Simulation summary

1. SbAs$_3$S$_2$Se$_4$ in Cm: SCAN0 (remark: doubtful: it includes the strain energy of another functional's geometry) alloy formation enthalpy from the R$\bar{3}$m parent compounds Sb$_2$SSe$_2$ and As$_2$SSe$_2$ -17.84 meV atom⁻¹
2. Sb$_3$AsS$_2$Se$_4$ in Cm: r2SCAN+D3(BJ) (remark: doubtful: the cell and its end members may not have kept one structure) alloy formation enthalpy from the R$\bar{3}$m parent compounds Sb$_2$SSe$_2$ and As$_2$SSe$_2$ 8.505 meV atom⁻¹
3. SbAsSSe$_2$ in C2/m: HSE06+D3(BJ) (remark: doubtful: the cell and its end members may not have kept one structure) alloy formation enthalpy from the R$\bar{3}$m parent compounds Sb$_2$SSe$_2$ and As$_2$SSe$_2$ 18.70 meV atom⁻¹